- CoCuSbAs (space group P3m1, trigonal), (11-20) surface plane, 7.6 Å thick: GGA-PBEsol surface formation energy 0.9 J/m2
- marcasite-type nickel diantimonide, (0 1 0) surface plane, 6.3 Å thick: LDA (remark: doubtful: it includes the strain energy of another functional's geometry) surface formation energy 1.1 J/m2
- InCu2Sb (space group P-6m2, hexagonal), (11-20) surface plane, 8.4 Å thick: AM05 surface formation energy 1.0 J/m2
- aluminium arsenide, (1 1 0) surface plane, 12.2 Å thick: GGA-PBEsol (remark: doubtful: it includes the strain energy of another functional's geometry) surface formation energy 0.8 J/m2
- GeSiN2O (space group Cc), (010) surface, 8.5 Å film: GGA-PBEsol surface formation energy 1.9 J/m2
- Zr3WRu2Si3 (space group Amm2, orthorhombic), (0 1 0) surface plane, 17.8 Å thick: PET-OMat-S (machine-learned potential) surface formation energy 2.3 J/m2
- aluminium nitride, (10-10) surface plane, 10.8 Å thick: LDA (remark: doubtful: it includes the strain energy of another functional's geometry) surface formation energy 2.6 J/m2
- W3Re (space group R-3m), (0001) surface, 4.5 Å film: PET-OMat-S (machine-learned potential) surface formation energy 3.4 J/m2